First-principles data

With r²SCAN, we obtain for Nb5Si3 [I4/mcm] a formation energy of -0.7 eV/atom. Experiment gives Nb5Si3 (I4/mcm) a formation enthalpy of -451.87 kJ/mol (298 K).